InGaZnO₄ in a low-density amorphous state at 5.53 g/cm³, In atom (bonded to 5 O at 2.07 to 2.21 Å), quenched structure 7, no defects / LAK on r2SCAN geometries (remark: such values missed their lab check, which had only other elements; a learned potential made the glass) / C_Q(¹¹⁵In): 405 MHz